First-principles data

HSE06 predicts that AsBrO (No. 14) has a calculated band gap of 2.9 eV.
r2SCAN+rVV10 predicts that BLiTe2 (No. 122) has a lowest optical vibration at Γ of 63 cm⁻¹ and a highest vibration at Γ, with the longitudinal shift of 556 cm⁻¹.